{"formula": "FeCa₄O₅", "sg": "C2/m, monoclinic", "xc": "r2SCAN+U", "O a-axis RMS displacement at 298 K [Å]": 0.077, "root mean square displacement (RMSD) of O along the crystallographic b axis at 298 K [Å]": 0.085, "rms displacement of O along c at 298 K [Å]": 0.077}
{"formula": "BaKPS₄", "sg": "Pnma, orthorhombic", "xc": "r2SCAN+rVV10", "K a-axis RMS displacement at 298 K [Å]": 0.245, "root mean square displacement (RMSD) of K along the crystallographic b axis at 298 K [Å]": 0.170, "rms displacement of K along c at 298 K [Å]": 0.182, "Ba a-axis RMS displacement at 298 K [Å]": 0.124, "root mean square displacement (RMSD) of Ba along the crystallographic b axis at 298 K [Å]": 0.127, "rms displacement of Ba along c at 298 K [Å]": 0.117}